* pristine (100) face of MgO, ordered monolayer of the alcohol C10H5F17O (R-OH → RO* + H*, R = 1H,1H,2H,2H-perfluorodecyl, H* on a surface anion): BEEF-vdW on rev-vdW-DF2 geometries (remark: not checked against measurements; a small difference, which magnifies errors; at one density or more, protons moved, so the layer isn't quite the equation's product) differential reaction energy per molecule from 2.84 to 3.25 molecules/nm² (negative = favorable) -2.6 eV, differential reaction energy per molecule from 3.25 to 3.79 molecules/nm² (negative = favorable) -1.2 eV
* clean Ti(0001), ordered monolayer of the phosphonic acid C10H6F17O3P (R-PO(OH)2 → RPO3H* + ½ H2, R = 1H,1H,2H,2H-perfluorodecyl): BEEF-vdW on rev-vdW-DF2 geometries (remark: not checked against measurements; r2SCAN+rVV10's magnetism here may be an artefact; a small difference, which magnifies errors; at one density or more, a packing that reacted further is lower, so the layer may not last; at one density or more, without spin, though the layer may be magnetic) differential reaction energy per molecule from 2.25 to 2.69 molecules/nm² (negative = favorable) -3.8 eV
* pristine (110) face of NiAl, ordered monolayer of the carboxylic acid C12H25NO2 (R-COOH → RCOO* + ½ H2, R = 11-aminoundecyl): BEEF-vdW on rev-vdW-DF2 geometries (remark: not checked against measurements; a small difference, which magnifies errors) differential reaction energy per molecule from 3.46 to 4.33 molecules/nm² (negative = favorable) -2.1 eV
* TiO<sub>2</sub>(101) (anatase, clean surface), ordered monolayer of the carboxylic acid C13H23F3O2 (R-COOH → RCOO* + H*, R = 12,12,12-trifluorododecyl, H* on a surface anion): optB88-vdW on rev-vdW-DF2 geometries (remark: not checked against measurements; a small difference, which magnifies errors) differential reaction energy per molecule from 2.58 to 3.45 molecules/nm² (negative = favorable) -2.8 eV
* clean Al(111), ordered monolayer of the sulfonic acid C12H26O3S (R-SO3H → RSO3* + ½ H2, R = dodecyl): r²SCAN+rVV10 on rev-vdW-DF2 geometries (remark: not checked against measurements; a thicker slab binds a little more weakly; a small difference, which magnifies errors) differential reaction energy per molecule from 3.63 to 4.15 molecules/nm² (negative = favorable) -3.0 eV, differential reaction energy per molecule from 4.15 to 4.84 molecules/nm² (negative = favorable) -2.5 eV